## N impurity at the Sigma 11 (113) symmetric tilt boundary about [11̄0] in fcc Cu, one solute atom per 0.85 nm²
RPBE results
remark: the same calculation in r2SCAN missed its lab check
segregation energy from an interstitial site in bulk Cu (negative if bound) (most stable site): -0.44 eV